crystal	space group	theory	B_0 [GPa]	experimental value
ordered In0.5Sc0.5N	P3m1, trigonal	PET-MAD-S 1.6 (machine-learned potential)	132	-
chalcopyrite GaCuTe2	-	GGA-PBEsol	56	bulk modulus 44 GPa (chalcopyrite)